{"compound": "NbReSTe3", "space_group": "P3m1, No. 156", "method": "optB88-vdW", "density of states within about 0.2 eV of the Fermi level [states/eV per atom]": 1.012}
{"compound": "Ca3Ga4Pb2", "space_group": "C2/m, No. 12", "method": "PBEsol", "density of states within about 0.2 eV of the Fermi level [states/eV per atom]": 0.317}
{"compound": "TaTi2Se4Te2", "space_group": "P3m1, No. 156", "method": "rev-vdW-DF2", "density of states within about 0.2 eV of the Fermi level [states/eV per atom]": 0.836}
{"compound": "Cd2PtSn", "space_group": "Cmc21, No. 36", "system": "under uniaxial strain of +1% in the [001] direction, other dimensions fixed", "method": "r2SCAN", "density of states within about 0.2 eV of the Fermi level [states/eV per atom]": 0.330, "energy relative to the unstrained cell [meV/atom]": 0.634, "uniaxial stress, positive in tension [GPa]": 1.269}
{"compound": "Ba2SnTe5", "space_group": "Cm, No. 8", "method": "AM05", "density of states within about 0.2 eV of the Fermi level [states/eV per atom]": 0.081}
{"compound": "MgCd3Ga5", "space_group": "Fmm2", "system": "+3.6% shear strain between [100] and [001]", "method": "r2SCAN-L", "density of states within about 0.2 eV of the Fermi level [states/eV per atom]": 0.368}
{"compound": "Nb5Ir", "space_group": "Cmmm, No. 65", "system": "at 4 GPa", "method": "rev-vdW-DF2", "density of states within about 0.2 eV of the Fermi level [states/eV per atom]": 0.593}
{"compound": "NiCo3Ge3Si", "space_group": "R3, No. 146", "method": "HSE12s", "density of states within about 0.2 eV of the Fermi level [states/eV per atom]": 0.263}
{"compound": "Sc2PtCu2", "space_group": "I4/mmm, No. 139", "system": "[110] axis strained uniaxially by -2.4%", "method": "r2SCAN", "density of states within about 0.2 eV of the Fermi level [states/eV per atom]": 0.361, "energy relative to the unstrained cell [meV/atom]": 5.501, "uniaxial stress, positive in tension [GPa]": -4.528}
{"compound": "LiScRhPt", "space_group": "F-43m", "method": "WC", "density of states within about 0.2 eV of the Fermi level [states/eV per atom]": 0.322, "mean Fermi velocity [10⁵ m/s]": 7.805}
{"compound": "Ba4RhAg3", "space_group": "R-3m, No. 166", "method": "HSE06", "density of states within about 0.2 eV of the Fermi level [states/eV per atom]": 0.521, "shear modulus (Hill average) [GPa]": 8.62, "Young's modulus (Hill average) [GPa]": 23.24, "elastic constant C11 [GPa]": 33.31, "elastic constant C12 [GPa]": 22.28, "elastic constant C13 [GPa]": 17.86}
{"compound": "ScAu2Ga7", "space_group": "I4/mmm", "method": "r2SCAN", "density of states within about 0.2 eV of the Fermi level [states/eV per atom]": 0.285}
{"compound": "La3Cu2Zn4", "space_group": "C2/m", "system": "+3.6% shear strain between [100] and [010]", "method": "rev-vdW-DF2", "density of states within about 0.2 eV of the Fermi level [states/eV per atom]": 0.876}
{"compound": "ZrCo2Zn", "space_group": "Fm-3m, No. 225", "method": "r2SCAN", "density of states within about 0.2 eV of the Fermi level [states/eV per atom]": 0.245, "mean Fermi velocity [10⁵ m/s]": 3.371}
{"compound": "MgLaAgGa2", "space_group": "I-4m2", "system": "on the lattice of MgLaAgSi2", "method": "PBEsol", "density of states within about 0.2 eV of the Fermi level [states/eV per atom]": 0.466}
{"compound": "TiSi", "space_group": "Cmmm", "system": "+0.5% uniaxial strain along [001]", "method": "r2SCAN", "density of states within about 0.2 eV of the Fermi level [states/eV per atom]": 0.511, "mean Fermi velocity [10⁵ m/s]": 4.609, "energy relative to the unstrained cell [meV/atom]": 0.234, "uniaxial stress, positive in tension [GPa]": 1.028}